[HSE06+D3(BJ)] C3Br3N3 (C2/c) (remark: doubtful): CBM effective mass = 1.77 m_e
[PBEsol] orthorhombic KRhGeS4 (Imma): CBM effective mass = 0.82 m_e